1. FeSi-type ZrSb, (201) slab: DFT (r2SCAN) work function Φ 4.00 eV
2. Ba4LaO5 (I4/m), (130) slab: DFT (r2SCAN) work function Φ 2.68 eV
3. SrCo2Ga3 (Cmcm), (010) slab: DFT (r2SCAN) work function Φ 3.21 eV
4. Ti3PtN (R-3c), (11-23) slab: DFT (r2SCAN) work function Φ 4.19 eV